Calculated properties

an O vacancy near the interface of amorphous Al2O3 on amorphous InGaZn4O7 (0.2 Å into the amorphous InGaZn4O7 from interface 2, at a site bonded to 1 Al + 1 In + 1 Zn) was studied in r²SCAN (remark: one site in one model; one charge is only metastable; the glass itself may hold the carrier; a lower structure may be missing; the same calculation in HSE06 missed its lab check), where its thermodynamic transition level ε(+2/+1) relative to the valence band maximum of amorphous InGaZn4O7 equals 1.71 eV and its thermodynamic transition level ε(+2/0) relative to the valence band maximum of amorphous InGaZn4O7 equals 1.54 eV. interstitial O near the interface of amorphous HfO2 on amorphous InGaZn4O7 (3.3 Å into the amorphous InGaZn4O7 from interface 1, bonded to 1 O + 2 Zn at charge 0, bonded to 1 Hf + 3 Zn at charge -2) was studied in r²SCAN (remark: one site in one model; a metastable level in HSE06; the glass itself may hold the carrier; includes a wider rearrangement of the stack; the defect moves or rebonds away from this site; its depth differs with its charge; the same calculation in HSE06 missed its lab check), where its thermodynamic transition level ε(0/-1) relative to the valence band maximum of amorphous InGaZn4O7 equals 0.53 eV.